DFT results

Crystal; Space group; Case; Functional; Remark; Result
cristobalite-like GeSe2; I-42d; -0.8% uniaxial strain along [100]; PBEsol; -; "mh* (harmonic average over directions) 0.372 m_0; energy difference ΔE with respect to the unstrained lattice 0.113 meV per atom; uniaxial stress (+ tensile, − compressive) -0.116 GPa"
Cs3PtO2; P4_2/mnm, No. 136; -; PBE; -; "calculated density 5.725 g/cc; avg. NN distance rNN 2.491 angstrom; unit cell dimension a 6.754 angstrom; c-axis length 7.959 angstrom; mean distance between the Cs site and its first-shell neighbors 3.077 angstrom"
ZnCu2; I4/mmm, No. 139; ε_biax = +2% in the (001) plane, all other strains zero; PBE; without LO-TO splitting; top zone-centre optical mode 169 1/cm
Ga2TeSe; P-6m2; at 2 GPa; PBE+D3(BJ); -; "unit cell dimension a 3.887 angstrom; c-axis length 15.59 angstrom; calculated density 5.632 g/cc; avg. NN distance rNN 2.489 angstrom; minimum distance from Ga to its nearest neighbors 2.405 angstrom; d_max from Ga to its first coordination shell 2.620 angstrom"
ordered Ga0.5Al0.5Sb; R3m, No. 160; -; PBEsol; without LO-TO splitting; top zone-centre optical mode 317 1/cm
Ba2GeO4; Pnma; -; r²SCAN; -; atomic volume 16.9 Å^3/atom
Mn3FePd3Ni; Imm2, No. 44; -; PBE; not the ground state; net magnetization 2.03 Bohr magnetons per atom
SnPbSe2; R-3m, No. 166; (10-10) in-plane biaxial strain of -3.6%; PBEsol; without LO-TO splitting; top zone-centre optical mode 149 1/cm